First-principles data

crystal; space group; system; method; remark; result; measured
BaGe (barium monogermanide); Cmcm; -; GGA-PBEsol; doubtful; average band velocity magnitude at E_F 3.530 10⁵ m/s; -
BiHgEu2; Fm-3m; -; GGA-PBE; -; "average band velocity magnitude at E_F 3.120 10⁵ m/s; highest spin moment of any atom 6.690 μB"; -
AlCd3; P4/mmm; -; r²SCAN; doubtful; average band velocity magnitude at E_F 10.42 10⁵ m/s; -
ZnPdMg2; P4/mmm; uniaxial strain ∥ [001]: +1%, transverse dimensions constant; revPBE; doubtful; average band velocity magnitude at E_F 9.590 10⁵ m/s; -
Ru2TiTa; P4/mmm; sheared by +3% between the [110] and [001] axes; GGA-PBE; -; "average band velocity magnitude at E_F 3.279 10⁵ m/s; E(ε) − E(0) 3.896 meV atom⁻¹; τ 2.731 GPa"; -
L11 NiCu; R-3m; -; revPBE; -; "average band velocity magnitude at E_F 3.573 10⁵ m/s; highest spin moment of any atom 0.215 μB"; -
In3Cu; R-3m; -; GGA-PBEsol; doubtful; average band velocity magnitude at E_F 11.06 10⁵ m/s; -
GaAuTe2; P3m1; -; DFT-LDA; doubtful; average band velocity magnitude at E_F 3.701 10⁵ m/s; -
FeCo; R-3m; -; GGA-PBEsol; -; "average band velocity magnitude at E_F 2.676 10⁵ m/s; highest spin moment of any atom 2.237 μB; intraband plasma frequency ω_p (isotropic average) 6.005 eV; basal-plane Drude plasma energy ħω_p 6.158 eV; ħω_p,c 5.687 eV; ρλ figure of merit for c-axis transport 6.706 10⁻¹⁶ Ω m²"; FeCo (Pm-3m): ordered moment = 2.9 μB (for Fe, ordered alloy, neutron diffraction and magnetometer)
ZrPbCSe; R3m; -; DFT-LDA; -; average band velocity magnitude at E_F 2.559 10⁵ m/s; -
CsCl-type LiAu; Pm-3m; -; r2SCAN+rVV10; doubtful; average band velocity magnitude at E_F 9.520 10⁵ m/s; -
hcp rhenium; P63/mmc; uniaxially strained by +1.6% along [1-100]; DFT-LDA; doubtful; average band velocity magnitude at E_F 4.829 10⁵ m/s; -